First-principles data

When ZrCl4 + Si2H6 → ZrHCl3 + SiH3SiH2Cl (gas-phase ligand exchange) is calculated with CCSD(T)//ωB97X-D3(BJ) (remark: not checked against measurements; the saddle lies below the separated products; its basis overbinds saddles with such heavy atoms, so the barrier is probably too low), the activation enthalpy ΔH‡ at 298 K for the singlet pathway from isolated reactants is 111.9 kJ/mol.
We ran r²SCAN on H interstitial in an amorphous In-Zn mixed oxide (In:Zn = 1:1 by moles of metal) (averaged over samples) (remark: a learned potential made the glass; the activation energy is too high, to judge by measurements) and found that its long-range migration barrier from the lowest-energy site, charge state +1 is 1.23 eV.
We ran r²SCAN+rVV10 on H2O adsorbed on bare anatase TiO2(101) (coverage 0.86 per nm², intact) and found that its net QTAIM charge of the adsorbate is 0.05 e and its adsorption-induced change in vacuum level, ΔE_vac is -0.22 eV.
We ran LAK + Landauer transport on interstitial O at the asymmetric 61.9° grain boundary (1 -5 5)/(-7 -1 1) (Σ17) in bcc Mo (site ranked 7 of 60 from the most stable by a learned potential, 0.71 solute atoms per nm²) (remark: the same calculation in r2SCAN missed its lab check on pure metals' clean boundaries; the solute changed the boundary's structure) and found that its RA_doped − RA_clean is 0.080 fΩ m², its area-specific resistance is 1.10 fΩ m², its mean probability of electron backscattering into the (1 -5 5) grain for incidence from that grain is 55.0 %, its mean probability of electron backscattering into the (-7 -1 1) grain for incidence from that grain is 57.5 % and its specific Landauer conductance (per unit area) is 0.5093 ×10¹⁵ S/m².
When the reaction O-H* + WF6 → O-WF5* + HF on TiN(111), with a full layer of O in the places of the next N, and H on one O in three (0.93 nm² cell) is calculated with r²SCAN+rVV10, the dTS(H–F) of the bond formed in the reaction is 0.95 angstrom, the dTS(W–O) of the bond formed in the reaction is 2.10 angstrom, the O–H separation at the saddle point for the bond that breaks is 1.64 angstrom, the W–F separation at the saddle point for the bond that breaks is 2.77 angstrom, the lower bound on ν_imag of the transition state is 78 1/cm and the ZPE contribution to the energy of the transition state measured from the separated reactants is -0.04 eV.
We ran HSE06 ΔSCF on r²SCAN+rVV10 geometries on a surface Zr atom (bonded to 6 O, and to O of the adsorbate; 1.6 Å below the adsorbate-free surface's top heavy atom) beside reacted tBuCOOH (split into C5H9O2 (on Zr) and H (on O)) on ZrO2(-111) (monoclinic, hydroxylated, bridging OH at 4.5 nm⁻²) (areal coverage of 0.75 per square nanometer) (remark: its lab check passed, but had no case like this; its calibration, in a metal, may not carry over; other products may be lower; less sure for a transition metal in a compound) and found that its Zr 3d5/2 core-level binding energy (CLBE, from the surface's pre-adsorption vacuum level, aligned to one measured peak) is 186.11 eV.
We ran HSE06-D3(BJ)//r²SCAN+rVV10 on the reaction Si-H* + B2H6 → Si-B2H5* + H2 on hydrogen-terminated silicon (110) surface with one H atom on each topmost Si (A = 1.25 nm² per cell) (remark: r2SCAN+rVV10 missed its lab check on barriers; a lower path may exist) and found that its activation barrier from the adsorbed state is 1.70 eV and its energy of the transition state with respect to the separated reactants is 1.47 eV.
We ran LAK on r²SCAN geometries on an O atom (bonded to 1 In and 2 Ga; 3.73 Å from the defect) at an O vacancy holding one H (charge -1; as H on metal; the missing O was bonded to 2 In and 2 Ga; nearest metals In at 1.5 Å, Zn at 1.7 Å, In at 2.3 Å, Ga at 2.8 Å and Ga at 3.7 Å) in amorphous InGaZnO_x (In/Ga/Zn molar ratio 4/2/3) (remark: such values missed their lab check; a learned potential made the glass; metals trap two of the electrons, and in HSE06 such forms are almost never as stable as charge +1; the sign means little, as η is near 1) and found that its electric quadrupole coupling constant C_Q of the O-17 nucleus is 2.97 MHz.